Calculated properties

## Y4Pt4GaSn [P4/m]
PET-OMAD-S (machine-learned potential) results
formation energy: -1.08 eV per atom

## ZrPtGe (zirconium platinum germanide) [Pnma, orthorhombic], (001) surface plane, thickness t = 3.8 Å
HSEsol results
remark: doubtful: it includes the strain energy of another functional's geometry
surface energy: 2.30 J/m²

## WSeTe [C2/m], sheet, 1 layer
rVV10 results
work function: 4.69 eV

## Au4In2SnSb (gold indium tin antimonide) [I4/mmm, tetragonal], (100) surface plane, thickness t = 14.0 Å
r2SCAN results
mean distance to the nearest neighbour: 2.797 Å
distance between the film's outermost nuclei: 11.42 Å
shortest distance between two atoms: 2.731 Å

## intermetallic Nb5Pd4Au [P4/mmm, tetragonal], (110) surface plane, thickness t = 7.9 Å
LDA results
density of states within about 0.2 eV of the Fermi level: 1.032 states/eV per atom

## KNaZnSe2 [C2/c], (001) surface, 10.8 Å film
r2SCAN results
surface energy: 0.28 J/m²

## Y6IrRhO14 (yttrium iridium rhodium oxide) [C2, monoclinic]
PBEsol results
formation energy: -2.78 eV per atom

## Zr2Nb2Pd [I4/mmm], (101) surface, 13.1 Å film
PBEsol results
surface energy: 2.34 J/m²

## beta-As2Te3 [R-3m], Lu substituting for Te (3-fold site), 1 in 21
LDA results
remark: doubtful: it includes the strain energy of another functional's geometry
substitution energy: -0.75 eV

## TaWMoSi6 (tantalum tungsten molybdenum silicide) [I4mm, tetragonal], (110) surface plane, thickness t = 9.1 Å
PBEsol results
surface energy: 2.45 J/m²

## Ta2PdSe6 (tantalum palladium selenide) [C2/m, monoclinic], neutral Ta-on-Pd antisite, 45-atom supercell, referenced to the pure elements
r2SCAN results
remark: doubtful: it includes the strain energy of another functional's geometry
formation energy: 0.80 eV

## NiAu6Cu5 [Immm]
PET-OMat-S (machine-learned potential) results
bulk modulus: 143 GPa

## KIrS2 (potassium iridium sulfide) [R-3m, rhombohedral], (11-20) surface plane, thickness t = 9.3 Å
r2SCAN+D3(BJ) results
ionization potential: 3.62 eV

## ordered In0.75Ga0.25P0.25Sb0.75 [Cm, monoclinic]
SevenNet-l3i5 (machine-learned potential) results
lowest optical phonon at the zone centre (negative if imaginary): 36.00 cm⁻¹

## intermetallic RuPt6Pd [P4/mmm, tetragonal], neutral Pt vacancy (next to 2 Pd, 8 Pt and 2 Ru), 32-atom supercell, referenced to the pure elements
r2SCAN+SOC results
remark: doubtful: it includes the strain energy of another functional's geometry
formation energy: 1.19 eV

## Rb2ZrCl6 [I4/m]
r2SCAN results
shear modulus (Hill average): 6.48 GPa
Young's modulus (Hill average): 16.62 GPa
elastic constant C11: 24.44 GPa
elastic constant C12: 6.35 GPa
elastic constant C13: 9.39 GPa
elastic constant C33: 16.50 GPa

## intermetallic La2Rh2Au [Cmmm, orthorhombic]
HSE06 results
density of states within about 0.4 eV of the Fermi level: 0.491 states/eV per atom

## Fe2Si [P-62m], (10-10) surface, 16.7 Å film
PET-OMat-S (machine-learned potential) results
surface energy: 2.18 J/m²

## CaTi4O8 [R-3m]
SCAN+rVV10 results
density of states within about 0.4 eV of the Fermi level: 0.521 states/eV per atom

## intermetallic Zr3NbBi [C2/m, monoclinic], (100) surface plane, thickness t = 10.9 Å
HSE06 results
work function: 3.53 eV

## MnSr2AsO6 [I4/m, tetragonal]
HSE06 results
theoretical widest gap near the Fermi level: 0.236 eV
theoretical gap between filled and empty levels: 0.236 eV
largest spin moment on one atom: 3.478 μB

## Ti6CSb2 [Fm-3m], (111) surface, 4.8 Å film
r2SCAN+D3(BJ)+SOC results
density of states within about 0.2 eV of the Fermi level: 1.126 states/eV per atom

## Ti3Te2Se2 [Pm, monoclinic]
MACE-MPA-0 (machine-learned potential) results
formation energy: -0.98 eV per atom

## NpNaCO5 [Pmn2_1, orthorhombic], (100) surface plane, thickness t = 4.9 Å
r2SCAN results
remark: doubtful: it includes the strain energy of another functional's geometry
surface energy: 0.80 J/m²